DFT results

Crystal & Symmetry & System & Functional & Remark & Result \\
\hline
perovskite-type RbNbO3 & Amm2 & - & DD-PBE0 on r²SCAN+rVV10 geometries & the perovskite cell is probably only metastable; one mode may be slightly unstable & calculated energy band gap 3.85 eV \\
the reactant complex of the gas-phase oxidative addition RhCl(CO)2 + H2S → RhH(SH)Cl(CO)2 & - & singlet & PBE0-D3(BJ)//ωB97X-D3(BJ) & not checked against measurements & relative enthalpy at 298 K (vs. separated reactants) -112.1 kJ/mol \\
fourth transition state in the aqueous cleavage of the Si-O bond of SiF-O at a corner of the prism Si6O9, on the edge between its two triangles, whose other corners bear H (a cluster model of SiO2) by H3PO4 & - & 3 further explicit waters, etchant at 1 mol/L, associative path; at this point: Si-O breaks & B3LYP-D4/C-PCM & the vibrations don't confirm a saddle & distance between the central Si and the leaving O 3.247 Å; magnitude of the imaginary frequency ν‡ 28 cm⁻¹ \\
In-Ga-Zn oxide (amorphous, 2:1:3 metal atomic ratio) & - & O atom (bonded to 1 In and 3 Zn; 3.34 Å from the defect) at interstitial H (charge -1; as H on metal; nearest metals Zn at 1.7 Å, Zn at 1.7 Å, Zn at 2.5 Å, Zn at 2.7 Å and In at 3.0 Å) & LAK on r²SCAN geometries & such values missed their lab check; a learned potential made the glass; usually not the lowest form at this charge; includes a lasting rearrangement of the glass & C_Q(¹⁷O) -2.81 MHz \\
tetragonal TiAl & No. 123 & bound Br–vacancy pair, with the vacancy on the Al site, & RPBE on rescaled r²SCAN geometries & not checked against measurements; run without spin, though r2SCAN would give the crystal moments & common logarithm of the vacancy content per matrix atom that puts half of the Br in Br–vacancy complexes at 100 °C -58.8; common logarithm of the vacancy content per matrix atom that puts half of the Br in Br–vacancy complexes at 400 °C -33.3; common logarithm of the vacancy content per matrix atom that puts half of the Br in Br–vacancy complexes at 800 °C -21.5 \\
CH$_3$CH$_2$CH$_3$* → CH$_3$CHCH$_3$* + H* on W(110) & - & - & optB88-vdW//rev-vdW-DF2 & the same calculation in rev-vdW-DF2 missed its lab check & forward barrier E$_a$,fwd, referenced to the adsorbed reactant 0.70 eV; apparent activation energy relative to the gas-phase reactant 0.26 eV \\
(101) face of low cristobalite (SiO$_2$) bearing 4.9 Cl atoms per nm² & - & etch step (*O)SiCl3 + HF(g) → *OH + SiCl3F(g) (HF breaking the last Si-O back bond; once the site has reacted with 2 HCl), 1.63 nm² supercell & HSE06-D3(BJ)//r²SCAN+rVV10 & - & slab LUMO energy vs. vacuum after reaction, with any gas-phase product removed -1.56 eV \\
amorphous indium-zinc oxide (1:5 In:Zn) & - & Zn atom (with a share of the trapped electrons; neighbours O at 1.93, 2.05 and 2.25 Å; nearest metal Zn at 2.44 Å; 1.53 Å from the defect) at an O vacancy (charge 0; the missing O was bonded to 1 In and 3 Zn; nearest metals Zn at 1.5 Å, Zn at 2.0 Å, Zn at 2.4 Å, In at 2.5 Å and Zn at 3.1 Å) & r2SCAN & a learned potential made the glass & s-electron gain inside the atomic sphere vs. the same atom with no defect 0.09 \\
In-Ga-Zn oxide (amorphous, 2:1:1 metal atomic ratio) & - & Ga atom (bonded to 4 O; 3.89 Å from the defect) at an O vacancy with one H 3.7 Å away (charge -1; as H on metal; the missing O was bonded to 1 In, 1 Ga and 1 Zn; the metals nearest to the vacant site are In at 2.2 Å, In at 2.6 Å, Ga at 3.3 Å, Zn at 3.6 Å and Ga at 3.8 Å) & LAK on r²SCAN geometries & such values missed their lab check; a learned potential made the glass; it may ionize in a larger cell; metals trap two of the electrons, and in HSE06 such forms are almost never as stable as charge +1; includes a lasting rearrangement of the glass & ⁷¹Ga quadrupolar coupling constant C_Q -19.4 MHz \\
Zr at the Σ11 (113)[1-10] symmetric tilt grain boundary in bcc Mo & - & one solute atom per 0.99 nm² & r2SCAN & not checked against measurements & solute segregation energy at the fracture surface, lowest-energy site of both surfaces, relative to a substitutional site in bulk Mo (negative means attraction to the surface) -1.05 eV \\
hydroxylated (001) face of anatase-phase TiO$_2$ bearing 4.7 terminal OH groups per square nanometer & - & C atom (in CH3O3S; bonded to 3 H and S) of reacted MeSO3H (split into CH3O3S (on Ti) and H (on O)), coverage 0.78 × 10¹⁴ cm⁻² & r²SCAN on r²SCAN+rVV10 geometries & the real surface's full reconstruction is left out; other products may be lower & Bader atomic charge q(C) in the electronic ground state -0.18 e; C Bader charge (core-hole state, incl. hole charge) -1.19 e; adsorbate's uptake of Bader electrons in response to core ionisation (overstates the charge transfer) 0.15 \\
In-Ga-Zn oxide (amorphous, 1:4:1 metal atomic ratio) & - & Ga atom (with a share of the trapped electrons; neighbours O at 1.87, 1.89 and 1.90 Å; nearest metal Ga at 2.59 Å; 1.54 Å from the defect) at an O vacancy (charge 0; the missing O was bonded to 2 Ga and 1 Zn; nearest metals Ga at 1.5 Å, Ga at 1.6 Å, Zn at 2.2 Å, Zn at 3.6 Å and Zn at 3.6 Å) & r²SCAN ΔSCF & not checked against measurements; a learned potential made the glass & Ga 2p XPS binding energy shift vs. the mean over Ga atoms in the defect-free film -0.31 eV \\
cubic ZnTe & No. 216 & Te-site S at a perfect (undissociated) screw dislocation, b = 1/2⟨110⟩, line direction ⟨110⟩, lowest-energy core structure found, one defect per 17.3 Å of line & HSE06 on r²SCAN geometries & the same calculation in r2SCAN missed its lab check in Si & binding energy to the dislocation (positive = attractive) at a Fermi level 0.13 eV above the VBM 0.47 eV; binding energy to the dislocation (positive = attractive) at a Fermi level 1.84 eV above the VBM 0.25 eV \\
aqueous conversion of [Hf(C6H6NO6)(OH)(H2O)3] (dodecahedral, singlet, ligand bound by 1 amine N and 3 carboxyl O) to [Hf(C6H6NO6)(OH)(H2O)2] (capped octahedral, singlet, ligand bound by 1 amine N and 3 carboxyl O) & - & balanced by liquid water; ligand, in any protonation state: nitrilotriacetate & ωB97M-V/SMD//B3LYP-D4 with no outer waters & not checked against measurements & standard ΔG at 25 °C -2.3 kJ/mol \\
h-BN & - & N-on-B antisite adjacent to a substitutional Al impurity at the B site, experimental lattice constants, q = +2 & r2SCAN & such values missed their lab check, which had only other elements & B 1s initial-state CLS (binding-energy scale, perfect-crystal reference) of one atom at a distance of 2.2 Å from the defect centre 2.21 eV; B 1s initial-state CLS (binding-energy scale, perfect-crystal reference) of one atom at a distance of 2.3 Å from the defect centre 2.64 eV; initial-state B 1s BE shift vs. the perfect crystal (avg. of 2 atoms, 3.1 Å from defect center) 1.19 eV; B 1s initial-state CLS (binding-energy scale, perfect-crystal reference) of one atom at a distance of 3.4 Å from the defect centre 1.02 eV; B 1s binding energy shift from the defect-free crystal in the initial-state approximation, for one atom 3.7 Å from the defect centre (lower value of 2 site types at this distance) 2.44 eV; initial-state ΔE$_B$(B 1s) w.r.t. perfect crystal (one atom at r = 3.7 Å from defect center, higher-valued of 2 site types at this r) 2.54 eV \\
β-Si3N4(0001) with 6.0 NH2 and 6.0 NH per nm² & - & C atom (in a molecule with no bond to the surface; bonded to 3 H and C; one of 6 alike) of intact adsorbed SiH2(NHtBu)2, coverage 0.67 per nm² & HSE06 ΔSCF on r²SCAN+rVV10 geometries & its lab check passed, but had no case like this & C 1s core-level binding energy (CLBE, from the surface's pre-adsorption vacuum level, aligned to one measured peak) 288.99 eV \\